GGA-PBEsol gives Sr<sub>2</sub>Pd<sub>2</sub>Mn<sub>2</sub>Si<sub>3</sub>Ge in C2, monoclinic a bulk modulus K of 83 GPa. sX-LDA predicts that HfZrPtSe<sub>6</sub> (hafnium zirconium platinum selenide) in P3m1, trigonal ((0001) biaxial strain, ε = -0.5%) (remark: doubtful: the gap is so narrow that the bands may be crossed or inverted) has a computed E<sub>g</sub> (direct) of 1.140 eV. PET-OMat-S (machine-learned potential) predicts that LaIr5Al2 in I4/mmm has a lowest optical phonon frequency at Γ (imaginary shown as negative) of 59.33 1/cm. r²SCAN predicts that Ag3Cu in P4/mmm (remark: without LO-TO splitting) has a highest-frequency Γ mode without LO–TO splitting of 183 1/cm. MACE-MPA-0 (machine-learned potential) predicts that Sr<sub>2</sub>ZrSnO<sub>6</sub> (strontium zirconium tin oxide) in C2/m, monoclinic (remark: without LO-TO splitting) has a highest-frequency Γ mode without LO–TO splitting of 716 1/cm. r²SCAN gives LaYSeTe in R3m, rhombohedral a mass density of 6.240 g/cm3, a mean nearest-neighbour distance of 2.970 Å, a lattice parameter along the a axis of 4.302 Å, a c-axis length of 21.64 Å and an average nearest-neighbor distance at the 6-coordinate Te site of 3.214 Å. DD-r2SCANH predicts that Ag<sub>2</sub>SrGeCl<sub>6</sub> in R3, rhombohedral has a computed E<sub>g</sub> (direct) of 5.763 eV. r²SCAN gives Ga<sub>2</sub>SbAs in Cm, monoclinic a highest zone-center phonon frequency of the computed cell of 249.9 1/cm and an energy of mixing ΔE<sub>mix</sub> (reference states: GaAs and GaSb, both in space group P63mc) of 35.27 meV/atom. AM05 predicts that KHgBiF<sub>6</sub> (potassium mercury bismuth fluoride) in P-6, hexagonal (remark: doubtful: it includes the strain energy of another functional's geometry) has an E<sub>f</sub> of -2.1 eV/atom. GGA-PBEsol predicts that PdAuAg intermetallic in I4mm, tetragonal has a computed E<sub>gap</sub> of 0.0 eV. MACE-MPA-0 (machine-learned potential) gives YRu<sub>2</sub>GeAs in I4mm, tetragonal a lowest optical phonon frequency at Γ (imaginary shown as negative) of 96.32 1/cm. HSE06+D3(BJ) gives In<sub>3</sub>GaSe<sub>2</sub>S<sub>2</sub> in R3m, rhombohedral a m<sub>e</sub>* of 0.15 m_0.